Simulation summary

We ran TASK on interstitial C near the interface of SiO2 on 4H-SiC(11-20) (2.5 Å into the amorphous SiO2 from interface 2, bonded to 2 O + 1 Si at charge +2, bonded to 2 O + 1 Si at charge -2) (remark: one site in one model; includes a wider rearrangement of the stack; the defect moves or rebonds away from this site; the same calculation in HSE06 missed its lab check) and found that its ε(+1/0) − E_VBM, 4H-SiC is 0.73 eV. When gaseous W(CO)2(PH3) (name: dicarbonyl(phosphine)tungsten) is calculated with binary-encounter-Bethe (BEB) theory on G0W0 levels//ωB97X-D3(BJ) (remark: not checked against measurements), the electron-impact ionization rate constant (Maxwellian EEDF, T_e = 2 eV) is 2e-15 m³/s, the electron-impact ionization rate constant (Maxwellian EEDF, T_e = 3 eV) is 9.7e-15 m³/s, the electron-impact ionization rate constant (Maxwellian EEDF, T_e = 5 eV) is 4.3e-14 m³/s and the electron-impact ionization rate constant (Maxwellian EEDF, T_e = 10 eV) is 1.7e-13 m³/s. When the gas-phase dissociative ionization e⁻ + W(CO)₄(thf) → W(CO)₄⁺ + THF + 2 e⁻ (thf: tetrahydrofuran) is calculated with PBE0-D3(BJ)//ωB97X-D3(BJ) (remark: not checked against measurements), the thermodynamic energy threshold E_thr at 0 K is 9.76 eV. When a near-interfacial V_Si center in an Al₂O₃-on-Si(001) stack (0.4 Å into the Si from interface 2, the lower (001) face of Si against Al2O3, at a site bonded to 2 O + 2 Si) is calculated with TASK (remark: one site in one model; shallow levels aren't counted; includes a wider rearrangement of the stack), the stable charge state at the Si VBM is 0.00 e and the charge state of lowest formation energy at the Si conduction band minimum is -2 e. When an In atom (with a share of the trapped electrons; neighbours O at 2.09, 2.13, 2.30 and 2.39 Å; nearest metal Zn at 2.49 Å; 4.04 Å from the defect) at interstitial H (charge -1; as a hydroxyl; nearest metals In at 2.3 Å, In at 2.5 Å, Zn at 2.5 Å, Zn at 2.6 Å and Zn at 2.7 Å) in amorphous oxide with a metal composition of In:Ga:Zn = 2:1:3 is calculated with HSE06 on r²SCAN geometries (remark: such values missed their lab check, which had only other elements; a learned potential made the glass; metals trap two of the electrons, and in HSE06 such forms are almost never as stable as charge +1), the C_Q (e²qQ/h) of ¹¹⁵In is -496 MHz and the asymmetry η_Q of the quadrupole coupling tensor is 0.12. When near-interfacial oxygen vacancy in the HfO₂/Ge(001) system (2.4 Å into the amorphous HfO2 from interface 1, the upper (001) face of Ge against HfO2, total charge +1, reaction: H in the O vacancy → the vacancy + H on a nearby anion) is calculated with HISS (remark: one path at one site in one model; more than one step, with one saddle converged; a lower spin state wasn't relaxed; not checked against measurements), the forward barrier height is 2.67 eV. When the breaking of the Sc-O bond in a cluster model of Sc₂O₃, Sc(OH)₂(H₂O)-OSc(OH)₂(H₂O), on reaction with HCl in the aqueous phase (pathway with the new ligand coordinating to the metal first, 3 additional explicit waters, preformed etchant complex at 1 mol/L) is calculated with ωB97M-V/C-PCM//B3LYP-D4 (remark: this method missed its lab check; includes the metal's uptake of water; the metal may hold too few waters; forms with a further bridge, which can be much lower, were left out), the G_rel of the reactant complex (RC) at 25 °C, with the infinitely separated reactants set to zero is -154.5 kJ mol⁻¹, the relative Gibbs energy ΔG of the intermediate (bond uncleaved, incoming non-water group bound to the metal, 25 °C, separated reactants as zero) is -173.9 kJ mol⁻¹, the Gibbs energy of the Sc–O cleavage transition state (TS2) at 25 °C measured from the reactants at infinite separation is -125.8 kJ mol⁻¹ and the Gibbs energy ΔG of the post-reactive complex relative to the reactants at infinite separation (25 °C) is -139.2 kJ mol⁻¹. When the transfer of one oxygen atom from HCOOH* to the surface, leaving CHOH*, on Rh(111) initially covered with 1.9 Cp rings/nm² (1.57 nm² of surface per periodic cell) is calculated with rev-vdW-DF2 (remark: this method missed its lab check on clean surfaces' barriers; any barrier to entering the layer is left out), the E_TS − E(gas-phase reactant) is 0.23 eV.